Relaxed structures from a DFT study of one Cd atom on free-standing monolayer 1H-MoSe2 with two Se vacancies, one in each face and as close as they can be

They can include metastable forms and reference structures, such as a clean host or a free molecule. Learned potentials proposed many of the starting structures, and made any amorphous part.

A slab (CdMo27Se52), relaxed in r2SCAN+rVV10:
80
Lattice="14.8664 8.5831 0 -14.8664 8.5831 0 0 0 17" pbc="T T F"
Se -1.603 2.726 6.405
Se 1.598 2.722 6.406
Se -9.938 5.738 6.386
Se -6.611 5.725 6.377
Se -3.289 5.684 6.38
Se -0.002 5.672 6.385
Se 3.286 5.681 6.38
Se 6.608 5.724 6.377
Se 9.937 5.739 6.386
Se -11.652 8.586 6.382
Se -8.276 8.588 6.377
Se -4.945 8.584 6.379
Se -1.647 8.578 6.381
Se 1.644 8.577 6.381
Se 4.942 8.583 6.379
Se 8.274 8.587 6.377
Se 11.648 8.588 6.381
Se -9.921 11.434 6.376
Se -6.597 11.449 6.378
Se 6.595 11.449 6.377
Se 9.917 11.435 6.376
Se -3.273 11.483 6.384
Se -0.001 11.478 6.385
Se 3.271 11.481 6.384
Se -1.565 14.449 6.415
Se 1.566 14.446 6.414
Mo -3.291 3.764 8.034
Mo -0.002 3.751 8.048
Mo 3.287 3.762 8.035
Mo -8.27 6.681 8.034
Mo -4.945 6.664 8.031
Mo -1.645 6.653 8.034
Mo 1.642 6.652 8.034
Mo 4.942 6.663 8.031
Mo 8.268 6.681 8.034
Mo -13.341 9.358 8.048
Mo 13.337 9.366 8.045
Mo -9.937 9.537 8.035
Mo -6.609 9.537 8.031
Mo -0.001 9.547 8.036
Mo 6.607 9.536 8.031
Mo 9.934 9.538 8.034
Mo -3.292 9.552 8.033
Mo 3.289 9.551 8.033
Mo -8.26 12.395 8.032
Mo -4.943 12.413 8.036
Mo 4.941 12.412 8.036
Mo 8.257 12.396 8.032
Mo -1.621 12.455 8.045
Mo 1.62 12.453 8.045
Mo -11.591 6.706 8.054
Mo 11.59 6.708 8.053
Mo 0.005 15.557 8.082
Se -1.62 2.737 9.682
Se 1.615 2.734 9.682
Se -9.923 5.732 9.697
Se -6.608 5.724 9.686
Se -3.293 5.687 9.686
Se -0.002 5.684 9.692
Se 3.289 5.686 9.686
Se 6.605 5.724 9.686
Se 9.921 5.733 9.696
Se -11.625 8.592 9.712
Se -8.271 8.589 9.689
Se -4.947 8.583 9.682
Se -1.65 8.577 9.686
Se 1.647 8.576 9.687
Se 4.944 8.581 9.682
Se 8.269 8.589 9.688
Se 11.624 8.594 9.711
Se -9.914 11.438 9.689
Se -6.601 11.446 9.687
Se 6.598 11.446 9.687
Se 9.91 11.439 9.689
Se -3.281 11.472 9.69
Se -0.001 11.464 9.696
Se 3.279 11.471 9.69
Se -1.592 14.412 9.705
Se 1.593 14.409 9.706
Cd -0.002 0.035 10.624

A slab (CdMo27Se52), relaxed in r2SCAN+rVV10:
80
Lattice="14.8664 8.5831 0 -14.8664 8.5831 0 0 0 17" pbc="T T F"
Se -1.595 2.747 5.829
Se 1.593 2.747 5.829
Se -4.943 2.877 5.822
Se 4.941 2.877 5.822
Se -6.618 5.75 5.827
Se -3.293 5.708 5.826
Se -0.001 5.701 5.829
Se 3.29 5.708 5.826
Se 6.615 5.75 5.827
Se -9.951 5.768 5.829
Se 9.949 5.768 5.829
Se -11.712 8.625 5.829
Se -8.299 8.615 5.826
Se -4.957 8.607 5.83
Se -1.652 8.597 5.827
Se 1.649 8.597 5.827
Se 4.954 8.607 5.83
Se 8.297 8.615 5.826
Se 11.71 8.625 5.829
Se -6.601 11.474 5.827
Se -3.278 11.497 5.826
Se -0.001 11.484 5.822
Se 3.276 11.497 5.826
Se 6.598 11.474 5.827
Se -1.563 14.448 5.829
Se 1.561 14.448 5.829
Mo -1.41 0.837 7.471
Mo 1.407 0.837 7.472
Mo -6.606 3.837 7.479
Mo -3.279 3.784 7.478
Mo -0.001 3.766 7.482
Mo 3.277 3.784 7.478
Mo 6.603 3.837 7.479
Mo -11.627 6.736 7.482
Mo -8.285 6.708 7.48
Mo -4.95 6.686 7.479
Mo -1.648 6.674 7.48
Mo 1.646 6.674 7.48
Mo 4.947 6.686 7.479
Mo 8.282 6.708 7.48
Mo 11.625 6.736 7.482
Mo -9.972 9.565 7.478
Mo -6.624 9.562 7.479
Mo -3.297 9.573 7.479
Mo -0.001 9.564 7.479
Mo 3.294 9.573 7.479
Mo 6.621 9.562 7.479
Mo 9.969 9.565 7.478
Mo -4.937 12.439 7.48
Mo 4.935 12.439 7.48
Mo -1.619 12.471 7.478
Mo 1.616 12.471 7.478
Mo -0.001 15.563 7.472
Se -1.596 2.741 9.127
Se 1.593 2.742 9.126
Se -4.942 2.877 9.135
Se 4.94 2.876 9.135
Se -6.618 5.75 9.132
Se -3.293 5.706 9.132
Se -0.001 5.7 9.132
Se 3.29 5.706 9.132
Se 6.615 5.75 9.132
Se -9.952 5.769 9.132
Se 9.949 5.769 9.132
Se -11.717 8.629 9.127
Se -8.301 8.616 9.132
Se -4.957 8.607 9.129
Se -1.652 8.597 9.132
Se 1.649 8.597 9.132
Se 4.954 8.607 9.129
Se 8.298 8.616 9.132
Se 11.714 8.629 9.127
Se -6.601 11.474 9.132
Se -3.277 11.498 9.132
Se -0.001 11.484 9.135
Se 3.274 11.498 9.132
Se 6.598 11.474 9.132
Se -1.558 14.45 9.127
Se 1.555 14.45 9.127
Cd -0.002 0.026 11.178

A slab (CdMo27Se52), relaxed in r2SCAN+rVV10:
80
Lattice="14.8664 8.5831 0 -14.8664 8.5831 0 0 0 17" pbc="T T F"
Se 3.256 5.902 6.742
Se -8.128 8.453 6.742
Se 1.599 2.979 6.832
Se -6.561 5.635 6.813
Se -3.275 5.639 6.823
Se -0.03 5.75 6.836
Se 6.528 5.676 6.823
Se 9.836 5.679 6.826
Se -11.487 8.479 6.832
Se -4.927 8.531 6.818
Se 8.235 8.54 6.814
Se 11.566 8.496 6.796
Se -1.672 8.593 6.809
Se 4.924 8.635 6.818
Se 1.6 8.668 6.813
Se -6.687 11.399 6.823
Se -3.354 11.446 6.814
Se 6.605 11.422 6.809
Se 9.943 11.371 6.825
Se -0.048 11.509 6.825
Se 3.245 11.511 6.823
Se 4.964 14.266 6.836
Se -1.727 14.352 6.796
Se -1.592 2.646 6.877
Se 4.77 2.754 6.924
Se 1.495 14.466 6.878
Mo 2.875 1.66 8.527
Mo -3.275 3.721 8.488
Mo 6.519 3.764 8.48
Mo -0.065 3.854 8.508
Mo 3.178 4.175 8.495
Mo -8.191 6.603 8.482
Mo -4.926 6.606 8.473
Mo 8.184 6.634 8.476
Mo 11.484 6.631 8.498
Mo -1.672 6.686 8.479
Mo 4.906 6.722 8.474
Mo 1.623 6.772 8.482
Mo -9.662 9.249 8.495
Mo 13.157 9.266 8.522
Mo -6.592 9.471 8.474
Mo -3.313 9.533 8.469
Mo 6.599 9.531 8.469
Mo 9.898 9.462 8.48
Mo -0.05 9.591 8.473
Mo 3.257 9.598 8.473
Mo 8.28 12.328 8.473
Mo -5.029 12.355 8.475
Mo -1.724 12.425 8.48
Mo 4.954 12.376 8.479
Mo 1.584 12.471 8.488
Mo 3.305 15.184 8.508
Mo -0.266 15.346 8.522
Cd 0.679 0.393 9.841
Se -1.636 2.686 10.147
Se 4.792 2.767 10.065
Se -6.554 5.631 10.137
Se -3.283 5.652 10.133
Se 6.529 5.682 10.127
Se 9.819 5.669 10.14
Se -0.037 5.78 10.148
Se -4.921 8.532 10.123
Se 8.222 8.542 10.133
Se -1.676 8.601 10.135
Se 4.928 8.639 10.123
Se 1.6 8.676 10.137
Se -6.681 11.396 10.127
Se -3.358 11.434 10.132
Se 6.61 11.415 10.135
Se 9.927 11.374 10.132
Se -0.053 11.494 10.132
Se 3.253 11.498 10.134
Se 4.986 14.245 10.148
Se 1.507 14.408 10.147
Se 3.266 5.932 10.222
Se -8.096 8.446 10.222
Se 11.515 8.502 10.189
Se -1.747 14.305 10.189
Se 1.621 3.069 10.258
Se -11.398 8.454 10.258

A slab (CdMo27Se52), relaxed in r2SCAN+rVV10:
80
Lattice="14.8664 8.5831 0 -14.8664 8.5831 0 0 0 17" pbc="T T F"
Se 1.617 3.066 6.741
Se -11.388 8.454 6.74
Se -0.038 5.785 6.849
Se 3.265 5.929 6.778
Se -8.091 8.445 6.779
Se 11.509 8.5 6.809
Se -1.746 14.306 6.812
Se -1.637 2.684 6.855
Se -6.552 5.631 6.865
Se -3.282 5.653 6.869
Se 6.528 5.682 6.873
Se 9.817 5.668 6.86
Se -4.918 8.533 6.879
Se 8.219 8.542 6.869
Se -1.675 8.603 6.867
Se 4.927 8.638 6.879
Se 1.6 8.675 6.865
Se -10.073 11.349 6.934
Se -6.68 11.396 6.874
Se -3.357 11.435 6.869
Se 6.61 11.416 6.868
Se 9.926 11.374 6.87
Se -0.051 11.495 6.87
Se 3.254 11.498 6.868
Se 4.985 14.247 6.858
Se 1.508 14.409 6.853
Cd 0.675 0.4 7.155
Mo -3.276 3.72 8.513
Mo 6.519 3.763 8.52
Mo -0.066 3.863 8.49
Mo 3.177 4.169 8.503
Mo -8.188 6.604 8.52
Mo -4.924 6.606 8.53
Mo 8.183 6.633 8.525
Mo 11.481 6.629 8.502
Mo -1.67 6.688 8.523
Mo 4.904 6.72 8.526
Mo 1.622 6.769 8.518
Mo -9.658 9.248 8.506
Mo 13.15 9.259 8.478
Mo -6.59 9.471 8.527
Mo -3.311 9.535 8.534
Mo 6.597 9.531 8.533
Mo 9.895 9.462 8.521
Mo -0.049 9.591 8.529
Mo 3.257 9.598 8.529
Mo -11.989 10.237 8.47
Mo 8.28 12.328 8.53
Mo -5.03 12.355 8.526
Mo -1.722 12.426 8.521
Mo 4.953 12.376 8.523
Mo 1.585 12.473 8.513
Mo 3.3 15.192 8.494
Mo -0.264 15.35 8.476
Se -1.589 2.644 10.12
Se 4.769 2.753 10.075
Se 1.493 14.47 10.123
Se 1.594 2.971 10.163
Se -6.559 5.636 10.19
Se -3.274 5.638 10.178
Se 6.527 5.674 10.177
Se 9.834 5.679 10.175
Se -0.03 5.752 10.168
Se -11.481 8.481 10.173
Se -4.924 8.532 10.184
Se 8.233 8.539 10.188
Se 11.562 8.493 10.205
Se -1.671 8.595 10.193
Se 4.923 8.632 10.184
Se 1.601 8.666 10.189
Se -6.687 11.4 10.177
Se -3.352 11.448 10.188
Se 6.605 11.423 10.193
Se 9.943 11.37 10.177
Se -0.046 11.511 10.177
Se 3.245 11.512 10.179
Se 4.963 14.269 10.163
Se -1.726 14.357 10.202
Se 3.255 5.896 10.257
Se -8.124 8.453 10.26
